DFT results

Q: What does r²SCAN+rVV10 give for planar-constrained hexagonal h-GaN with 6.25% of the cations replaced by Mg and 2.08% by W (zero external stress, random alloy modelled by one Ga<sub>44</sub>Mg<sub>3</sub>WN<sub>48</sub> SQS)?
A: The effective coordination number of Ga is 3.6, the mean bond length of Ga is 1.946 Å, the effective coordination number of Mg is 4.1, the mean bond length of Mg is 2.065 Å, the effective coordination number of W is 4.1 and the mean bond length of W is 1.909 Å.

Q: What does r²SCAN+rVV10 give for monoclinic (P21/c) Hf0.5Zr0.5O2 with Ga on 9.38% of the cation sites and P on 9.38% of the cation sites (stress-free, one quasi-random Hf13Zr13Ga3P3O64 cell)?
A: The effective coordination number of Ga is 5.1, the mean bond length of Ga is 1.970 Å, the effective coordination number of Hf is 6.3, the mean bond length of Hf is 2.106 Å, the effective coordination number of Zr is 6.4 and the mean bond length of Zr is 2.126 Å.